r²SCAN+rVV10 predicts that cubic PdCu3 (space group Pm-3m) (on the lattice of PdAu3) has a lowest optical phonon frequency at Γ (imaginary shown as negative) of 53.79 cm^-1.

MACE-MPA-0 (machine-learned potential) predicts that monoclinic CaHfRu4Ge4 (space group C2/m) has a lowest optical phonon frequency at Γ (imaginary shown as negative) of -36.35 cm^-1.

MACE-MPA-0 (machine-learned potential) gives cubic AlB3P4 (space group P-43m) a volume per atom of 13 Å3/atom.

MACE-MPA-0 (machine-learned potential) predicts that tetragonal Ti2NbRu3 (space group P4/mmm) has a lowest optical phonon frequency at Γ (imaginary shown as negative) of 82.25 cm^-1.